{"formula": "ferroelectric LN", "case": "S_O", "xc": "HSE06", "remark": "a less sure level; an unsure finite-size correction; the host's gap is unsure", "transition level ε(6+/2+) measured from the VBM [eV]": 2.59, "transition level ε(6+/2+) measured down from the CBM [eV]": 2.64}
{"formula": "the reaction COH* → CO* + H* on Si-terminated Mo3Si(110)", "xc": "rev-vdW-DF2", "remark": "not checked against measurements", "reaction energy with each species adsorbed separately [eV]": -1.05}
{"formula": "H-terminated GaN(0001) apart from the reaction site", "case": "reaction H2(g) + C2H5* → H* + C2H6(g) (exchange with a surface group; the molecule's H atom bonds to the surface group's C atom, and the rest of the molecule stays on the surface) at a surface Ga atom, θ_H = 0.75 ML, neighbouring Ga site occupied by H, cell area 1.05 nm²", "xc": "r2SCAN+rVV10", "ZPE correction to the activation barrier, relative to the adsorbed state [eV]": 0.02, "ZPE correction to the transition state energy, referenced to the separated reactants [eV]": 0.10, "change in zero-point energy on adsorption, before reaction [eV]": 0.08, "zero-point energy correction to the reaction energy from the separated reactants to the separated products [eV]": 0.18}
{"formula": "one F atom replacing one O atom in amorphous In-Zn oxide (In:Zn atomic ratio 1:5)", "case": "oxygen position formerly bound to four zinc atoms at 1.93, 1.99, 2.04 and 2.07 Å, Fermi level at the bottom of the conduction band, relative to half a molecule each of F2 and O2", "xc": "HISS", "remark": "a learned potential made the glass; not checked against measurements; one site in one model", "E_f (q = +1) [eV]": -1.04}
{"formula": "the reaction CH2C(CH2)CHO* → CH2C(CH2)CO* + H* on Ru(0001)", "xc": "harmonic transition-state theory on RPBE//rev-vdW-DF2", "base-10 logarithm of the forward reaction rate constant in s⁻¹ at 200 °C": 11.1, "base-10 logarithm of the forward reaction rate constant in s⁻¹ at 300 °C": 11.5, "base-10 logarithm of the forward reaction rate constant in s⁻¹ at 400 °C": 11.8, "log10 of the site-normalized backward rate constant in s⁻¹ at unit coverages, 300 °C": 8.5}
{"formula": "HBr on Si(100)-(2×1) where every dimer carries one OH on one atom and one H on the other, the OH always on the same side of the row", "case": "molecularly adsorbed at 0.85 per nm²", "xc": "RPA@PBEsol//r2SCAN+rVV10", "remark": "not checked against measurements; at best metastable, as a reacted form is lower in r2SCAN+rVV10", "E_slab+ads − E_slab − E_ads,free [eV]": -0.27}
{"formula": "In1 Li2 Pt1", "sg": "F-43m, cubic", "case": "crystal structure from r2SCAN", "xc": "PBEsol", "ρ₀λ product (constant mean free path approximation) [×10⁻¹⁶ Ω m²]": 9.45}
{"formula": "unsupported (001) nanosheet comprising 4 cationic layers of orthorhombic Pca21-HfO2", "case": "polarized along c, with F⁻ adsorbates on the positive surface and fluorine substituted for oxygen on the negative, each at a coverage of 1 per 26 Å²", "xc": "r2SCAN+rVV10", "remark": "not checked against measurements; the k-mesh can miss a band edge", "electron affinity (EA) based on the bulk conduction band edge, on the face with positive polarisation charge [eV]": 1.92, "electron affinity χ of the negatively poled surface, referenced to the bulk conduction band minimum [eV]": 3.01}
{"formula": "Co at the Σ3 (111)[1-10] symmetric tilt grain boundary (coherent twin) in fcc Cu", "case": "1.51 solute atoms per nm²", "xc": "PBEsol", "remark": "the same calculation in r2SCAN missed its lab check; the solute's site lies off the boundary plane", "ΔE_seg of the lowest-energy segregation site vs. the most stable bulk Cu site (negative = favourable) [eV]": 0.03}
{"formula": "diffusion of the Ni vacancy along the coincidence interface of NiAl(110) with Ta-terminated WC-type TaN(0001)", "case": "domain-matched at 13:20 surface unit cells, 16.1° twist, TaN carrying strains of 1.5% and -0.6%", "xc": "r²SCAN", "remark": "this method missed its lab check; an idealized interface; may depend on the cell's width", "segregation energy referenced to the identical defect in bulk NiAl (negative values favor segregation) [eV]": -0.49}
{"formula": "Si substituting for W at the coincidence interface of tetragonal WSi2(110) with Si-terminated 3C-SiC(111)", "case": "SiC strained -1.7% and -2.5% to fit a 4:9 surface-cell match at 0.2°, antisite density one per 0.71 nm²", "xc": "RPBE", "remark": "not checked against measurements; an idealized interface, with no sites tried inside the SiC", "segregation energy at the most stable site, relative to a substitutional site in bulk WSi2 (negative = favorable segregation) [eV]": -2.68}
{"formula": "third intermediate in the aqueous cleavage of the Si-N bond of Si(NH2)3-NH2 (a cluster model of silicon nitride) by water (helped by HF)", "case": "3 further explicit waters, etchant at 1 mol/L, associative path; at this point: adduct", "xc": "B3LYP-D4/C-PCM", "Si–N_LG distance (LG: leaving group) [Å]": 2.063, "new-bond length d(Si–O) [Å]": 1.772, "new bond–leaving group bond angle [degrees]": 180}
{"formula": "reaction CH2CHCH2* + O* → CH2CHCH* + OH* on the Mo(110) surface", "xc": "r2SCAN+rVV10//rev-vdW-DF2", "remark": "the same calculation in rev-vdW-DF2 missed its lab check", "E_a relative to separately adsorbed reactants [eV]": 1.41}
{"formula": "V_O in a-In-Ga-Zn-O (In:Ga:Zn = 2:1:2)", "case": "161-atom cell, configuration 6", "xc": "r2SCAN + transition-state theory", "remark": "a learned potential made the glass; not checked against measurements; corrected for the glass's own relaxation", "E_a(D) of the defect (q = +2, 100–400 °C) [eV]": 1.63, "log10 of the Arrhenius prefactor of the diffusivity in cm²/s for charge +2 between 100 and 400 °C": -2.0}
{"formula": "gaseous Ge(NHMe)(NEtMe)", "case": "name: (ethylmethylamido)(methylamido)germanium", "xc": "ωB97M-V//ωB97X-D3(BJ)", "N 2p weight in the hole orbital created by vertical ionization [%]": 78, "H 1s weight in the hole orbital created by vertical ionization [%]": 12, "C 2p weight in the hole orbital created by vertical ionization [%]": 6, "RMS radius of the vertically ionized orbital [Å]": 1.9}
{"formula": "clean TiN (100) facet", "case": "inhibitor layer of ethanethiol (bound by EtSH → C2H5S* + ½ H2), slab cell with a surface area of 1.78 nm²", "xc": "r2SCAN+rVV10", "remark": "this method missed its lab check on layers' densities and losses", "full-layer coverage, until sites run out or further molecules gain over 0.6 eV less than the first [molecules per nm²]": 5.0}
{"formula": "the gas-phase reaction CH3CH2OH + SiH(NH2)3 → H2 + Si(NH2)3(OCH2CH3)", "case": "second reactant: a molecular model of a hydride on nitride; surface modeled: silicon nitride", "xc": "ωB97M-V//ωB97X-D3(BJ)", "remark": "not checked against measurements", "ΔH‡(298 K) relative to separated reactants on the singlet surface [kJ mol⁻¹]": 99.2}
{"formula": "α-quartz silicon dioxide", "case": "C_O, charge 0, spin 1, about C1 symmetry, nucleus: O with 2 Si at 1.61 to 1.62 Å, 2.79 Å from the atom with the most spin", "xc": "HSE06", "¹⁷O A-tensor eigenvalue of smallest magnitude [MHz]": -0.33, "principal component of A(¹⁷O) with the second-largest magnitude [MHz]": 0.67, "oxygen-17 hyperfine interaction tensor eigenvalue farthest from zero [MHz]": -6.36, "core-polarization contribution to the ¹⁷O isotropic hyperfine coupling constant [MHz]": 1.94}
{"formula": "β-Si3N4(0001) with 6.0 OH/nm² and 6.0 NH/nm²", "case": "reaction C3H9Si* + H2O → C3H10OSi + H* at a full inhibitor layer of (dimethylamino)trimethylsilane (bound by SiMe3(NMe2) + H* → SiC3H9* + C2H7N; 2.0 per nm²), in-plane cell area 1.50 nm², pressure of the gas 10 Pa", "xc": "transition-state theory on rev-vdW-DF2//r2SCAN+rVV10", "remark": "r2SCAN+rVV10 missed its lab check on layers' densities and losses; the slab has a lower form", "log10 of the site-normalised net rate (s⁻¹) at 150 °C, parallel reactions not considered": -13.0, "log10 of the site-normalised net rate (s⁻¹) at 250 °C, parallel reactions not considered": -10.5, "log10 of the site-normalised net rate (s⁻¹) at 350 °C, parallel reactions not considered": -8.7, "log10 of the site-normalised net rate (s⁻¹) at 450 °C, parallel reactions not considered": -7.4}
{"formula": "amorphous oxide with a metal composition of In:Ga:Zn = 1:2:1", "case": "O atom (bonded to 1 In and 2 Ga at 1.85 to 2.23 Å) (the higher in coupling of 2 such), melt-quench model no. 1, without defects", "xc": "r2SCAN with semicore states", "remark": "such values missed their lab check; a learned potential made the glass", "¹⁷O QCC (C_Q) [MHz]": 4.84}
{"formula": "Mg-doped polar orthorhombic HfO2 (Pca2₁) with Mg on 3.12% of cation sites and charge-compensating vacancies on 1.56% of O sites", "case": "(111) film, +3% biaxial strain, Hf31MgO63 SQS cell, single domain, axis 1 = long axis, axis 3 ∥ P (fluorite reference)", "xc": "r2SCAN+rVV10", "remark": "not checked against measurements", "C44 [GPa]": 72, "C55 [GPa]": 43, "C66 [GPa]": 91}
{"formula": "amorphous oxide with a metal composition of In:Ga:Zn = 1:1:4", "case": "Zn atom (bonded to 4 O at 1.95 to 1.99 Å) (the lower in coupling of 2 such), melt-quench model no. 1, without defects", "xc": "r2SCAN with semicore states", "remark": "such values missed their lab check; a learned potential made the glass; the sign means little, as η is near 1", "C_Q(⁶⁷Zn) [MHz]": -5.1}
{"formula": "As1 La1 Ni1 O1", "sg": "P4/nmm, tetragonal", "case": "crystal structure from r2SCAN", "xc": "PBEsol + Boltzmann transport with a constant mean free path", "remark": "not checked against measurements", "orbital MR (B ⊥ I, Bλ = 100 T nm, three-axis average) [%]": 0.52, "orbital MR (B ⊥ I, Bλ = 1000 T nm, three-axis average) [%]": 33, "orbital Δρ/ρ (B ∥ I, three-axis average, Bℓ = 100 T nm) [%]": 0.23, "orbital Δρ/ρ (B ∥ I, three-axis average, Bℓ = 1000 T nm) [%]": 13}
{"formula": "amorphous In-Ga-Zn oxide (In:Ga:Zn = 1:1:2)", "case": "O atom (bonded to 1 In, 1 Ga and 2 Zn; 2.70 Å from the defect) at interstitial H (charge +1; as a hydroxyl; nearest metals Zn at 2.2 Å, Zn at 2.4 Å, Zn at 2.5 Å, Ga at 2.5 Å and In at 2.7 Å)", "xc": "r²SCAN", "remark": "such values missed their lab check; a learned potential made the glass", "¹⁷O QCC (C_Q) [MHz]": 3.28, "electric field gradient asymmetry parameter": 0.51}
{"formula": "isolated neutral Be–W atom pair", "case": "lowest electronic state found, head-on collision, vs. center-of-mass energy", "xc": "scalar-relativistic r2SCAN", "remark": "not checked against measurements; lacks spin-orbit coupling, which matters here", "classical turning point at 1 eV [Å]": 1.740, "classical turning point at 3 eV [Å]": 1.562, "classical turning point at 10 eV [Å]": 1.297, "classical turning point at 30 eV [Å]": 1.041, "classical turning point at 100 eV [Å]": 0.791}
{"formula": "CoSi(100) slab with one As atom substituted at the Si site 3.0 Å below its Co/Si-terminated surface", "xc": "BEEF-vdW on rescaled rev-vdW-DF2 geometries", "remark": "the same calculation in rev-vdW-DF2 missed its lab check on pure metals", "segregation energy relative to the equivalent site 4.4 Å below the surface (negative if this site is favored) [eV]": -0.08}
{"formula": "(001)-oriented polar orthorhombic ZrO2 (space group Pca2_1) between short-circuited (0001)-oriented ruthenium electrodes", "case": "hcp ruthenium constrained to the film's in-plane cell, film 8 cationic layers thick, one domain, sharp interfaces, polarization defined against the cubic fluorite parent", "xc": "LDA on r2SCAN+rVV10 geometries", "remark": "the same calculation in r2SCAN+rVV10 missed its lab check; the electrode is strained by up to 5.5%; includes any change in the interface's bonding", "n-type SBH difference between polarization states (away from minus toward the electrode) [eV]": -0.16}
{"formula": "amorphous oxide with a metal composition of In:Ga:Zn = 3:1:2", "case": "In atom (bonded to 5 O; 3.85 Å from the defect) at interstitial H (charge -1; as H on metal; nearest metals In at 1.8 Å, In at 2.1 Å, Zn at 2.6 Å, Ga at 3.1 Å and In at 3.2 Å)", "xc": "r²SCAN", "remark": "such values missed their lab check, which had only other elements; a learned potential made the glass; usually not the lowest form at this charge", "C_Q(¹¹⁵In) [MHz]": -338, "electric field gradient asymmetry parameter": 0.70}
{"formula": "amorphous Si4O5N2 network", "case": "one Cl2 molecule", "xc": "transition-state theory on r2SCAN+rVV10", "remark": "not checked against measurements; a learned potential made the glass; for the intact gas, which may also react with the glass; uncertain by an order of magnitude or more; a real film may be far more permeable", "common logarithm of the infinite-dilution permeability in mol m⁻¹ s⁻¹ Pa⁻¹ at T = 25 °C (median of 5 supercells)": -62.2, "common logarithm of the infinite-dilution permeability in mol m⁻¹ s⁻¹ Pa⁻¹ at T = 200 °C (median of 5 supercells)": -45.3, "common logarithm of the infinite-dilution permeability in mol m⁻¹ s⁻¹ Pa⁻¹ at T = 400 °C (median of 5 supercells)": -36.7, "common logarithm of the infinite-dilution permeability in mol m⁻¹ s⁻¹ Pa⁻¹ at T = 900 °C (median of 5 supercells)": -27.9}
{"formula": "a-Al2O3 terminated by OH at an areal density of 7.2 nm⁻²", "case": "band of the Al-O stretch of OH bonded to Al (mixed with the bend of OH bonded to Al; motion of the slab's own bonds; the 2nd highest in wavenumber of 3 such; one mode per cell), A_cell = 1.1 nm²", "xc": "r2SCAN+rVV10", "remark": "not checked against measurements; one small patch, and a learned potential made the glass", "infrared intensity per cell for polarization perpendicular to the surface [km/mol]": 6.6}
{"formula": "SiF3-OGe(OH)3 + HF + H3O⁺ reaction (aqueous, Si-O cleavage, SiGe oxide cluster model)", "case": "3 extra explicit H2O, [preassociated etchant] = 1 M, associative mechanism", "xc": "r2SCAN-D4/SMD//B3LYP-D4", "remark": "this method missed its lab check; the change with temperature is unreliable", "log10(k_Eyring/s⁻¹) per bond at 80 °C with 1 mol/L pre-associated etchant": 6.2}
{"formula": "amorphous In-Ga-Zn oxide (In:Ga:Zn = 5:1:6)", "case": "O atom (bonded to 3 Zn; 2.81 Å from the defect) at an O vacancy holding one H (charge -1; as H on metal; the missing O was bonded to 2 In and 2 Zn; nearest metals Zn at 2.0 Å, Zn at 2.1 Å, In at 2.1 Å, In at 2.3 Å and In at 3.7 Å)", "xc": "r²SCAN", "remark": "not checked against measurements; a learned potential made the glass; metals trap two of the electrons, and in HSE06 such forms are almost never as stable as charge +1; includes a lasting rearrangement of the glass; without the cell's charged background, about 0.2 eV higher per unit of positive charge; with the core hole its sign may differ", "initial-state O 1s core-level shift (CLS) from the mean O binding energy in the defect-free film [eV]": -0.38, "initial-state O 1s core-level binding energy shift relative to the same atom in the defect-free structure [eV]": 0.34}